r²SCANh run on Ag2CuTaTe4 (P-42m), at 3 GPa finished: calculated direct band gap = 2.301 eV
r²SCAN run on TaNiSi (F-43m), +2% biaxial strain in the (001) plane, other dimensions held finished: average distance from each atom to its closest neighbor = 2.470 angstrom, shortest Ni–neighbor distance in the first coordination shell = 2.470 angstrom, largest Ni–ligand distance in the first coordination shell = 2.470 angstrom
PET-OMat-S+D3(BJ) (machine-learned potential) run on NO₅V (P4/nmm, No. 129) finished: average volume per atom = 10.7 Å^3/atom
r²SCAN run on Ag₂AuY₃ (P3̄m1, No. 164) finished: crystallographic density Dx = 8.001 g cm⁻³, average distance from each atom to its closest neighbor = 3.086 angstrom, lattice constant a = 5.099 angstrom, c = 6.263 angstrom, mean bond length between the Au site and its 8 nearest neighbours = 3.111 angstrom
LDA run on Ag₅BrF₄ (I4/m, No. 87) finished: electronic density of states near the Fermi level (within about 0.4 eV) = 0.243 states/eV per atom
M06 run on LiNbO3-type magnesium metasilicate finished: calculated bandgap = 8.44 eV; vs measured: MgSiO3 (enstatite, Pbca): band gap = 8.8 eV (300 K, normal-incidence specular reflectance)
GGA-PBEsol run on BaIO₆Rh (P312, No. 149), shear strain of +6.75% between the [112̄0] and [0001] directions finished: E_strained − E_unstrained = 6.766 meV atom⁻¹, tangential stress = 1.982 GPa
r²SCAN run on Br₄LiNi (I4̄, No. 82) (remark: not the ground state) finished: magnetic moment = 0.50 μ_B/atom
GGA-PBEsol run on BaAgSi (P63/mmc) finished: lowest zone-centre optic mode frequency (negative when imaginary) = 59.89 cm-1, phonon-limited basal-plane resistivity at room temperature = 25.02 μΩ cm, phonon-limited electrical resistivity ρc at room temperature = 146.3 μΩ cm, λe-ph = 0.485, 300 K electron mean free path = 4.399 nm
r²SCAN run on Ca₂CoFe₃Si₄ (C222, No. 21) (remark: doubtful) finished: electronic density of states near the Fermi level (within about 0.4 eV) = 0.573 states/eV per atom, spin polarization near the Fermi level = -21.60 %, maximum zone-centre vibrational frequency of the computational cell = 374.9 cm-1, maximum local spin moment = 2.312 μB, alloy formation enthalpy from the I4/mmm parent compounds CaFe₂Si₂ and CaCo₂Si₂ = 27.43 meV atom⁻¹
GGA-PBEsol run on SrLa2Al2 (Cmmm) finished: average volume per atom = 33.0 Å^3/atom
SCAN run on Co₄NbSc (F4̄3m, No. 216) finished: electronic density of states near the Fermi level (within about 0.2 eV) = 1.241 states/eV per atom
r²SCAN run on Cl₆CsIn₂Y (R3, No. 146) finished: electron effective mass m* = 1.15 m_e
PET-OMat-S (machine-learned potential) run on MgTe₄Zn₃ (Amm2, No. 38) finished: enthalpy of formation = -0.56 eV per atom
LAK run on Pt2PdGa (Fmmm) finished: electronic density of states near the Fermi level (within about 0.2 eV) = 0.553 states/eV per atom
HSE12s run on C₆HfSi₃Ta₂ (P3m1, No. 156) finished: calculated bandgap = 0.00 eV